Calculated properties

AlMe3 adsorbed on α-quartz SiO2(0001) with 9.7 F per nm², coverage 0.70 per nm², reacted: split into AlC2H6F (with F from the surface, on F) and CH3 (on Si), 1 Al-C bond opened by r²SCAN+rVV10 (remark: not checked against measurements; counts from the monomer, though the vapour can be largely dimers; other products may be lower) -> reactive adsorption energy from the gas (negative if exothermic) -1.39 eV
HBr adsorbed on amorphous Si3N4 with 4.3 NH2 and 4.3 NH per nm², coverage 0.86 per nm², reacted: split into Br (unbound) and H (on N), 1 Br-H bond opened by HSE06-D3//r²SCAN+rVV10 (remark: not checked against measurements; one small patch, and a learned potential made the glass; the surface is metastable, as it has a lower form; other products may be lower) -> reactive adsorption energy from the gas (negative if exothermic) -1.67 eV